Computed values

Formula & Functional & Remark & Result \\
\hline
a-GeAsTeSe (atomic ratio Ge:As:Te:Se = 41:26:13:20) & r²SCAN with HSE06's shift & a learned potential made the glass; this method failed a lab check: Tauc gap, between like materials & calculated Tauc gap 0.701 eV \\
a-Al$_{26.8}$Si$_{5.4}$Hf$_{3.4}$Y$_{2.7}$O$_{61.8}$ & r²SCAN+rVV10 & a learned potential made the glass & mass density ρ$_m$ 3.928 g/cm3; Young's modulus 144 GPa; avg. CN of cations 4.79; mean nearest-neighbour bond distance 1.877 Å; formation energy -3.27 eV per atom \\
amorphous As47Ga21S22Se10 & r²SCAN with HSE06's shift & a learned potential made the glass; this method failed a lab check: Tauc gap, between like materials & calculated Tauc gap 1.07 eV \\
a-Si$_{33.8}$Al$_{7.9}$O$_{15.7}$N$_{42.5}$ & r²SCAN with HSE06's shift & a learned potential made the glass & calculated Tauc gap 4.92 eV; n (λ = 633 nm) 1.922 \\
a-Sn$_{20.3}$Zn$_{11.5}$In$_{6.5}$O$_{61.8}$ & r2SCAN & a learned potential made the glass & static dielectric constant ε$_0$ 15.8 \\
amorphous Ni69B31 & r2SCAN & a learned potential made the glass & mass density ρ$_m$ 8.005 g/cm3; average atomic coordination 11.5; mean nearest-neighbour bond distance 2.322 Å; formation energy -0.158 eV per atom \\
amorphous Ge17In12Te71 & r²SCAN with HSE06's shift & a learned potential made the glass; this method failed a lab check: Tauc gap, between like materials & calculated Tauc gap 0.698 eV \\
a-GeAsTeSe (atomic ratio Ge:As:Te:Se = 24:10:58:8) & r²SCAN+rVV10 & a learned potential made the glass & mass density ρ$_m$ 5.247 g/cm3; Young's modulus 19.4 GPa; average atomic coordination 2.61; mean nearest-neighbour bond distance 2.623 Å; formation energy 0.0446 eV per atom \\
a-Si$_{18.1}$Al$_{12.8}$Ca$_{6.8}$O$_{62.3}$ & r2SCAN & a learned potential made the glass & static dielectric constant ε$_0$ 6.54 \\
a-Si$_{27.6}$B$_{5.7}$Na$_{2.1}$O$_{64.7}$ & r²SCAN+rVV10 & a learned potential made the glass & mass density ρ$_m$ 2.165 g/cm3; Young's modulus 55.3 GPa; avg. CN of cations 3.91; mean nearest-neighbour bond distance 1.657 Å; formation energy -2.88 eV per atom \\
a-Zr$_{14.6}$Al$_{9.9}$La$_{7.1}$Nb$_{3.9}$O$_{64.5}$ & r²SCAN with HSE06's shift & a learned potential made the glass & calculated Tauc gap 4.68 eV; n (λ = 633 nm) 2.041 \\
a-GeS (atomic ratio Ge:S = 27:73) & r2SCAN & a learned potential made the glass & static dielectric constant ε$_0$ 5.42 \\
amorphous Al56Hf22Zr22 oxynitride with 11% N & r²SCAN+rVV10 & a learned potential made the glass & mass density ρ$_m$ 5.420 g/cm3; Young's modulus 154 GPa; avg. CN of cations 5.29; mean nearest-neighbour bond distance 1.980 Å; formation energy -3.19 eV per atom \\
amorphous Si78Al22 oxynitride with 35% N & r2SCAN & a learned potential made the glass & static dielectric constant ε$_0$ 6.30 \\
a-Al$_{24.4}$Si$_{14.9}$O$_{49.2}$N$_{11.5}$ & r²SCAN with HSE06's shift & a learned potential made the glass & calculated Tauc gap 5.50 eV; n (λ = 633 nm) 1.702 \\
a-Hf$_{21.4}$Al$_{11.5}$Si$_{5.4}$O$_{43.9}$N$_{17.9}$ & r²SCAN+rVV10 & a learned potential made the glass & mass density ρ$_m$ 7.146 g/cm3; Young's modulus 147 GPa; avg. CN of cations 5.22; mean nearest-neighbour bond distance 2.002 Å; formation energy -2.86 eV per atom \\
amorphous B65N26Si9 at 2.456 g/cm³ & r²SCAN+rVV10 & a learned potential made the glass & Young's modulus 259 GPa; average atomic coordination 4.37; mean nearest-neighbour bond distance 1.718 Å; formation energy -0.303 eV per atom; P 0.23 GPa \\
a-GeSiTeSe (atomic ratio Ge:Si:Te:Se = 29:10:9.2:51.9) & r²SCAN+D3 & a learned potential made the glass & formation energy -0.200 eV per atom \\
a-Hf$_{21.6}$Ta$_{6.8}$Si$_{3.9}$O$_{67.8}$ & r²SCAN+rVV10 & a learned potential made the glass & mass density ρ$_m$ 8.071 g/cm3; Young's modulus 125 GPa; avg. CN of cations 5.86; mean nearest-neighbour bond distance 2.037 Å; formation energy -3.45 eV per atom \\
a-Sn$_{16.8}$In$_{9.9}$W$_{6.2}$O$_{67.1}$ & r²SCAN+rVV10 & a learned potential made the glass & mass density ρ$_m$ 6.787 g/cm3; Young's modulus 108 GPa; avg. CN of cations 5.79; mean nearest-neighbour bond distance 2.063 Å; formation energy -1.87 eV per atom \\
a-Y$_{31.5}$Hf$_{5.5}$Sr$_{2.4}$O$_{60.6}$ & r²SCAN+rVV10 & a learned potential made the glass & mass density ρ$_m$ 5.631 g/cm3; Young's modulus 107 GPa; avg. CN of cations 6.05; mean nearest-neighbour bond distance 2.271 Å; formation energy -3.77 eV per atom \\
amorphous Co$_8$YB alloy & r2SCAN & a learned potential made the glass & mass density ρ$_m$ 7.841 g/cm3; average atomic coordination 12.0; mean nearest-neighbour bond distance 2.554 Å; formation energy 0.0197 eV per atom \\
amorphous Sb25Ge24Te51 & r²SCAN with HSE06's shift & a learned potential made the glass & n (λ = 1550 nm) 4.968 \\
a-Hf$_{25.9}$Si$_{9.1}$O$_{55.3}$N$_{9.8}$ & r2SCAN & a learned potential made the glass & static dielectric constant ε$_0$ 15.9 \\